Simulation summary

compound, space group, case, theory, out-of-plane strain ε⊥ for the (001) orientation [%]
CaPd2Ge2, "I4/mmm, #139", "biaxial ε∥ = -1.5%, (001) plane", r2SCAN meta-GGA, 1.660
Pb5STe4, I4/mmm, +1.5% biaxial strain in the (001) plane, DFT (PBE), -0.226